First-principles data

| Crystal | Symmetry | Case | Functional | Result |
|---|---|---|---|---|
| defect chalcopyrite HgIn2Te4 | - | - | strained cells' stresses (r2SCAN+rVV10) | P-wave modulus M as provided to AMSET 49 GPa |
| KVMoO6 | Cc | - | HSE06 | calculated direct band gap 3.84 eV |
| Cs2O2 | Immm | - | r2SCAN | calculated Kane energy E_P of the lowest direct interband transition 0.14 eV |
| Li2RhCu | Pmmm | - | r2SCAN | heat of formation -0.10 eV atom⁻¹ |
| SrBi2Al2O7 | C2/m | - | r2SCAN | atomic volume 12.1 A^3/atom |
| CsPt3Pb3 | R-3m | - | r2SCAN | transport spin polarization (negative if minority spins dominate) 0.0 %; minimum directional plasma frequency 3.09 eV; max. eigenvalue of the ω_p tensor 4.70 eV; resistivity–MFP product 17.5 10⁻¹⁶ Ω m²; (ρλ)_min (best transport axis) 11.2 10⁻¹⁶ Ω m²; resistivity × electron MFP, worst axis 24.4 10⁻¹⁶ Ω m² |
| BaZn2 | Imma | - | PBE | magnetization M 0.00 μ_B/atom |
| CsNaZrF6 | F-43m | temperature: 300 | Boltzmann equation in PET-MAD, on a structure that the potential relaxed and DFT didn't | average phonon thermal conductivity at 300 K from Boltzmann transport with an ML potential 1.30 W m-1 K-1; lattice thermal conductivity along the most conductive direction at 300 K from the Boltzmann transport equation with a machine-learned potential 1.30 W m-1 K-1; smallest principal value of the MLIP-based BTE lattice thermal conductivity tensor at 300 K 1.30 W m-1 K-1; ratio of largest to smallest principal lattice thermal conductivity at 300 K from the phonon Boltzmann equation with a machine-learnt potential 1.00; orientation-averaged phonon thermal conductivity at 300 K excluding phonon-isotope scattering (BTE with MLIP force constants) 1.31 W m-1 K-1; average phonon linewidth as a percentage of frequency at 300 K from a BTE calculation with a machine learning potential (MLP) 6.0 % |